Calculated properties

Task: estimate the GW (G0W0@HSE06) result for SrCaGe (space group Pnma) (start: HSE06).
Answer: calculated energy band gap 1.09 eV

Task: estimate the DFT (r2SCAN) result for BiOS (space group I4/mmm).
Answer: E_f -0.87 eV atom⁻¹